Calculated properties

crystal & symmetry & theory & result \\
\hline
BiIn2Se4I & Pnma & r2SCAN+rVV10 & mean Bader charge on bismuth atoms 1.13 e; mean Bader charge on indium atoms 1.17 e; mean Bader charge on selenium atoms -0.77 e; mean Bader charge on iodine atoms -0.42 e \\
Y5ScS6 & C2/m & r2SCAN & mean Bader charge on yttrium atoms 1.73 e; mean Bader charge on scandium atoms 1.62 e; mean Bader charge on sulfur atoms -1.71 e \\
La3Rh4Zn7 & C2/m & r2SCAN & mean Bader charge on lanthanum atoms 1.44 e; mean Bader charge on rhodium atoms -1.07 e; mean Bader charge on zinc atoms 0.00 e \\
Ag2(NO3)Br & Pnma & r2SCAN & mean Bader charge on silver atoms 0.66 e; mean Bader charge on nitrogen atoms 0.87 e; mean Bader charge on bromine atoms -0.48 e; mean Bader charge on oxygen atoms -0.57 e \\
Ti3PdAl4 & P4/mmm & r2SCAN & mean Bader charge on titanium atoms 0.77 e; mean Bader charge on palladium atoms -1.79 e; mean Bader charge on aluminum atoms -0.13 e \\
C20H15N3O2 & P-1 & r2SCAN+rVV10 & mean Bader charge on carbon atoms 0.24 e; mean Bader charge on hydrogen atoms 0.10 e; mean Bader charge on oxygen atoms -1.20 e; mean Bader charge on nitrogen atoms -1.31 e \\
TaW5 & C2/m & r2SCAN & mean Bader charge on tantalum atoms 0.79 e; mean Bader charge on tungsten atoms -0.16 e \\
BaBi2S4 & Cmcm & r2SCAN+rVV10 & mean Bader charge on barium atoms 1.49 e; mean Bader charge on bismuth atoms 1.39 e; mean Bader charge on sulfur atoms -1.07 e \\
CdO & P3m1 & r2SCAN & mean Bader charge on cadmium atoms 1.21 e; mean Bader charge on oxygen atoms -1.21 e \\
C2H12Br4HgN6 & C2/c & r2SCAN+rVV10 & mean Bader charge on mercury atoms 0.68 e; mean Bader charge on carbon atoms 1.86 e; mean Bader charge on nitrogen atoms -1.31 e; mean Bader charge on hydrogen atoms 0.47 e; mean Bader charge on bromine atoms -0.56 e \\
KBrO4 & Pnma & r2SCAN & mean Bader charge on potassium atoms 0.91 e; mean Bader charge on bromine atoms 2.81 e; mean Bader charge on oxygen atoms -0.93 e \\
Zr3NbZn2 & Cmmm & r2SCAN & mean Bader charge on zirconium atoms 0.98 e; mean Bader charge on niobium atoms -0.82 e; mean Bader charge on zinc atoms -1.05 e \\
SrPd2GaAl & P4/nmm & r2SCAN & mean Bader charge on strontium atoms 1.41 e; mean Bader charge on palladium atoms -1.53 e; mean Bader charge on gallium atoms 0.17 e; mean Bader charge on aluminum atoms 1.49 e \\
Mn2Pt5Ga & Pbam & r2SCAN & mean Bader charge on manganese atoms 1.09 e; mean Bader charge on platinum atoms -0.60 e; mean Bader charge on gallium atoms 0.83 e \\
Pd3AuB & Pm-3m & r2SCAN & mean Bader charge on palladium atoms 0.01 e; mean Bader charge on gold atoms -0.18 e; mean Bader charge on boron atoms 0.15 e \\
V15Al & Pm-3m & r2SCAN & mean Bader charge on vanadium atoms 0.03 e; mean Bader charge on aluminum atoms -0.50 e \\
RbCuHfTe2S & Cmcm & r2SCAN+rVV10 & mean Bader charge on rubidium atoms 0.79 e; mean Bader charge on copper atoms 0.32 e; mean Bader charge on hafnium atoms 1.97 e; mean Bader charge on tellurium atoms -0.95 e; mean Bader charge on sulfur atoms -1.17 e \\
ordered Ba2.5Ca0.5Zn2 & P4/mmm & r2SCAN & mean Bader charge on barium atoms 0.97 e; mean Bader charge on calcium atoms -0.36 e; mean Bader charge on zinc atoms -1.12 e \\
Mg2SbN & P6_3/mmc & r2SCAN & mean Bader charge on magnesium atoms 1.67 e; mean Bader charge on antimony atoms -0.85 e; mean Bader charge on nitrogen atoms -2.49 e \\
CoZn15 & P-6m2 & r2SCAN & mean Bader charge on cobalt atoms -0.18 e; mean Bader charge on zinc atoms 0.01 e \\
Mg2Pd6Ag & P4_2/mnm & r2SCAN & mean Bader charge on magnesium atoms 1.61 e; mean Bader charge on palladium atoms -0.50 e; mean Bader charge on silver atoms -0.21 e \\
Ti6NbPt5 & P2/m & r2SCAN & mean Bader charge on titanium atoms 1.40 e; mean Bader charge on niobium atoms -0.06 e; mean Bader charge on platinum atoms -1.67 e \\
Nb2PtSe2S4 & C2/m & r2SCAN+rVV10 & mean Bader charge on platinum atoms 0.06 e; mean Bader charge on niobium atoms 1.86 e; mean Bader charge on selenium atoms -0.43 e; mean Bader charge on sulfur atoms -0.73 e \\
La5MgIn3 & P6_3/mcm & r2SCAN & mean Bader charge on lanthanum atoms 0.99 e; mean Bader charge on magnesium atoms 0.21 e; mean Bader charge on indium atoms -1.72 e \\
Ni2IrPdSi2 & P4mm & r2SCAN & mean Bader charge on nickel atoms -0.24 e; mean Bader charge on iridium atoms -0.87 e; mean Bader charge on palladium atoms -0.35 e; mean Bader charge on silicon atoms 0.85 e \\
C16H10F2O3 & P-1 & r2SCAN+rVV10 & mean Bader charge on carbon atoms 0.26 e; mean Bader charge on hydrogen atoms 0.08 e; mean Bader charge on oxygen atoms -1.17 e; mean Bader charge on fluorine atoms -0.69 e \\
Ti3NiC & Cmcm & r2SCAN & mean Bader charge on titanium atoms 1.33 e; mean Bader charge on nickel atoms -1.87 e; mean Bader charge on carbon atoms -2.12 e \\
Bi3Sb & Pmm2 & r2SCAN+rVV10 & mean Bader charge on bismuth atoms 0.08 e; mean Bader charge on antimony atoms -0.23 e \\
TlCdVBr6 & C2 & r2SCAN+U+rVV10 & mean Bader charge on thallium atoms 0.73 e; mean Bader charge on cadmium atoms 1.09 e; mean Bader charge on vanadium atoms 1.64 e; mean Bader charge on bromine atoms -0.58 e \\
YAgBi2 & P4/nmm & r2SCAN+rVV10 & mean Bader charge on yttrium atoms 1.64 e; mean Bader charge on silver atoms -0.27 e; mean Bader charge on bismuth atoms -0.69 e \\
Ti4In5Al2 & P2/m & r2SCAN & mean Bader charge on titanium atoms 0.96 e; mean Bader charge on indium atoms -0.55 e; mean Bader charge on aluminum atoms -0.55 e \\
Ag4Zn2Sn & I4/mmm & r2SCAN & mean Bader charge on silver atoms -0.19 e; mean Bader charge on zinc atoms 0.21 e; mean Bader charge on tin atoms 0.35 e \\